tetragonal YScN2 (#99) by SCAN (remark: doubtful: it includes the strain energy of another functional's geometry) => enthalpy of formation -2.1 eV/atom
monoclinic SnCdAsSb (#9) by DFT (PBEsol) => atomic volume 31 Å³ per atom
monoclinic Sb4Te4SeS (#10) by hybrid DFT (HSE06) => theoretical electronic band gap 0.4 eV
AlScGa (P63/mmc) by DFT (PBEsol) => softest optical mode frequency at q = 0 (negative if unstable) 61.78 cm-1
orthorhombic Al3InP3As (#38) by DFT (PBEsol) (remark: without LO-TO splitting) => highest phonon wavenumber at q = 0 (without LO–TO splitting) 414 cm-1
monoclinic Ti3CN2 (#8) by DFT (PBEsol) => density of states within about 0.2 eV of the Fermi energy 0.813 states/eV per atom, Hill shear modulus 118.1 GPa, Young's modulus (Voigt–Reuss–Hill average) 307.4 GPa, directionally averaged bare plasma frequency 3.147 eV, ρ_0λ averaged over transport directions 11.57 10⁻¹⁶ Ω m², Poisson's ratio (Hill) 0.301
monoclinic CdGa4 (#12) by WC => density of states within about 0.2 eV of the Fermi energy 0.348 states/eV per atom, directionally averaged bare plasma frequency 7.531 eV, ρ_0λ averaged over transport directions 10.41 10⁻¹⁶ Ω m²
Sn2SiGe3 (Cm) by PET-OMAD-S (machine-learned potential) (remark: without LO-TO splitting) => highest phonon wavenumber at q = 0 (without LO–TO splitting) 362 cm-1